First-principles data

ωB97M-V//ωB97X-D3(BJ) run on gas-phase reaction Hf(N(CH3)2)3Cp + SiH3NHSiH3 → Hf(N(SiH3)2)(N(CH3)2)2Cp + HN(CH3)2, second reactant: a molecular model of an imide bridge; surface modeled: silicon nitride (remark: not checked against measurements) finished: ΔrG(200 °C, 1 bar) = -27.7 kJ mol⁻¹, ΔrG(300 °C, 1 bar) = -25.9 kJ mol⁻¹, ΔrG(400 °C, 1 bar) = -24.2 kJ mol⁻¹